DFT results

When Ni5Co (space group Cmmm) (same cell size and shape as CoPd5) is calculated with DFT-PBEsol, the net spin moment is 0.90 μ_B/atom.
We ran DFT-r2SCAN on Fe4Au2Pd (space group Cmmm) and found that its net spin moment is 1.72 μ_B/atom.
When VW3S7Te (space group P3m1) (ferromagnetic configuration) is calculated with r2SCAN+D3(BJ), the net spin moment is 0.08 μ_B/atom.
We ran DFT-PBEsol on CrW4NbN6 (space group P-6m2) ((10-10)-layered antiferromagnetic order) and found that its net spin moment is 0.00 μ_B/atom.
We ran vdW-DF2 on L12 Fe3Ge and found that its net spin moment is 1.69 μ_B/atom. Experiment gives Fe3Ge (Pm-3m) a saturation moment per atom of 1.65 μB (cubic L1_2 (ε1), 0 K).
We ran HSE06+D3(BJ) on Sr2NiO2Br2 (space group I4/mmm) (spins alternating (101) planes) and found that its net spin moment is 0.00 μ_B/atom.
When PdFe2 (space group P-3m1) (same cell size and shape as Fe2Ni) is calculated with WC, the net spin moment is 1.82 μ_B/atom.
We ran DFT-HSE06 on NiBa2O4 (space group Fd-3m) and found that its net spin moment is 0.57 μ_B/atom.
When Co2Pt (space group C2/m) (spins 90° spiral) is calculated with DFT-PBEsol, the net spin moment is 0.00 μ_B/atom.
We ran DFT-HSE06 on Fe2InSi (space group P4/mmm) (spins ferromagnetic) and found that its net spin moment is 0.98 μ_B/atom.
We ran DFT-r2SCAN on BiOsBa2O6 (space group R-3) and found that its net spin moment is 0.30 μ_B/atom.
When Zn2SbV3O8 (space group R-3m) is calculated with optPBE-vdW (remark: not the ground state), the net spin moment is 0.43 μ_B/atom.
We ran DFT-r2SCAN on MoV2Se4Te2 (space group P3m1) and found that its net spin moment is 0.23 μ_B/atom.
We ran LDA (VWN) on NiCo6Ru (space group P4/mmm) and found that its net spin moment is 1.14 μ_B/atom.
We ran WC on Al3NiAg2Mo2 (space group P4mm) and found that its net spin moment is 0.13 μ_B/atom.
We ran DFT (LDA) on InVO3 (space group P6_3/mmc) and found that its net spin moment is 0.40 μ_B/atom.
We ran r2SCANh on trirutile VTa2O6 ((001) in-plane biaxial strain of +3%) (remark: not the ground state) and found that its net spin moment is 0.33 μ_B/atom.
When ScMn6Al2Ge4 (space group P-6m2) (spins ferromagnetic) is calculated with DFT-r2SCAN, the net spin moment is 1.01 μ_B/atom.
We ran DFT-PBEsol on RuPbO3 (space group P6_3/mmc) (same cell size and shape as BaRuO3) and found that its net spin moment is 0.13 μ_B/atom.
When Al2Pd5U (space group I4/mmm) ((110) in-plane biaxial strain of +0.75%) is calculated with DFT-PBEsol, the net spin moment is 0.27 μ_B/atom.
When SnIn2MnO6 (space group R3) ((10-10) in-plane biaxial strain of +1.5%) is calculated with DFT-r2SCAN, the net spin moment is 0.50 μ_B/atom.
We ran rev-vdW-DF2 on CrPdSe4 (space group P2/m) and found that its net spin moment is 0.41 μ_B/atom.
We ran WC on FeLa2BaS5 (space group I4/mcm) ((101)-layered antiferromagnetic order) and found that its net spin moment is 0.00 μ_B/atom.
We ran SCAN+rVV10 on Ag3FeF7 (space group Cmmm) (strained +5.4% in shear between [100] and [001]) and found that its net spin moment is 0.36 μ_B/atom.
We ran DFT-r2SCAN on MoKCsOF5 (space group Imm2) and found that its net spin moment is 0.11 μ_B/atom.
When BaYFe2O5 (space group P4/mmm) is calculated with DFT-PBEsol, the net spin moment is 0.77 μ_B/atom.
When Mn2Fe5Co3 (space group P2/m) is calculated with rev-vdW-DF2 (remark: doubtful), the net spin moment is 0.60 μ_B/atom.
When CrMn2S6 (space group C2/m) is calculated with r2SCAN+rVV10, the net spin moment is 0.91 μ_B/atom.
We ran r2SCAN+D3(BJ) on VZrHfS6 (space group R3) and found that its net spin moment is 0.11 μ_B/atom.
We ran DFT-PBEsol on Ga2Co4Y2La (space group C2/m) (under uniaxial strain of +2.25% in the [001] direction) and found that its net spin moment is 0.08 μ_B/atom.
When RuLaSrBaO6 (space group F-43m) is calculated with PBEsol+SOC (remark: not the ground state), the net spin moment is 0.29 μ_B/atom.
When defect chalcopyrite manganese gallium selenide (under uniaxial strain of -0.5% in the [001] direction) is calculated with DFT-HSE06, the net spin moment is 0.71 μ_B/atom.